Within DFT-PBEsol, HfZrW<sub>2</sub>N<sub>4</sub>O<sub>4</sub> [P1] is found to have an electron effective mass m* of 0.92 mₑ. Sn2SiGeO8 [Immm] was studied in DFT (LDA), where its electron effective mass m* equals 0.24 mₑ. Within rev-vdW-DF2, a two-dimensional structure of aluminum chloride (AlCl3) [C2/m] (1 layer) is found to have an electron effective mass m* of 1.38 mₑ. SnBiSbTe<sub>4</sub> [R-3m] was studied in rVV10 (remark: doubtful: the gap is so narrow that the bands may be inverted), where its electron effective mass m* equals 0.10 mₑ. Within PBE+D3(BJ), MoWSe<sub>6</sub> [P4cc] (remark: doubtful: the gap is so narrow that the bands may be inverted) is found to have an electron effective mass m* of 0.31 mₑ. Li<sub>3</sub>PSeS<sub>3</sub> [Cm] was studied in PBE+D3(BJ) (remark: doubtful), where its electron effective mass m* equals 1.14 mₑ. MgCdZn<sub>2</sub>O<sub>4</sub> [Amm2] was studied in vdW-DF-cx, where its electron effective mass m* equals 0.19 mₑ. SnGeSi<sub>2</sub>O<sub>8</sub> [P1] was studied in PBE+D3(BJ), where its electron effective mass m* equals 0.67 mₑ. Hf<sub>2</sub>GeSiO<sub>8</sub> [I-4] was studied in DFT-PBE, where its electron effective mass m* equals 1.21 mₑ. AgBiCrMoO<sub>8</sub> [I-4] was studied in DFT-r2SCAN, where its electron effective mass m* equals 1.78 mₑ. Within r²SCAN+rVV10, a sheet of 3R-MoS2 [R3m] (1 layer) is found to have an electron effective mass m* of 0.47 mₑ. Within DFT-r2SCAN, CsPbIBr<sub>2</sub> [P4/mmm] is found to have an electron effective mass m* of 0.19 mₑ. Within DFT (LDA), a two-dimensional structure of W<sub>3</sub>MoS<sub>6</sub>Se<sub>2</sub> [Cm] (number of layers: 1) is found to have an electron effective mass m* of 0.50 mₑ. Sn<sub>2</sub>Ge<sub>2</sub>SeS<sub>2</sub>Te [Pm] was studied in rSCAN, where its electron effective mass m* equals 0.54 mₑ. Within DFT-r2SCAN, a two-dimensional structure of GeSe is found to have an electron effective mass m* of 0.18 mₑ. WSSe [R3m] was studied in DFT (LDA), where its electron effective mass m* equals 0.48 mₑ. Ge<sub>4</sub>SnSiN<sub>8</sub> [Pm] was studied in optB88-vdW, where its electron effective mass m* equals 0.26 mₑ. Within r²SCAN+D3(BJ), CaCdCl<sub>4</sub> [C2/m] is found to have an electron effective mass m* of 0.50 mₑ. Cs<sub>2</sub>AgInBrCl<sub>5</sub> [I4mm] was studied in DFT-PBEsol, where its electron effective mass m* equals 0.24 mₑ. Mg<sub>2</sub>CdHgI<sub>8</sub> [Pm] was studied in PBE+D3(BJ), where its electron effective mass m* equals 0.37 mₑ. Within DFT-r2SCAN, Ti<sub>3</sub>VO<sub>8</sub> [Cm] (remark: doubtful) is found to have an electron effective mass m* of 5.16 mₑ. InGa<sub>3</sub>Se<sub>4</sub> [Cm] was studied in PBE+D3(BJ), where its electron effective mass m* equals 0.09 mₑ. Within RPBE+D3, BiSbSe2Te [R3m] is found to have an electron effective mass m* of 0.13 mₑ. Within r²SCAN+D3(BJ), a sheet of Ga2SeS [C2/m] (2 layers) is found to have an electron effective mass m* of 0.19 mₑ.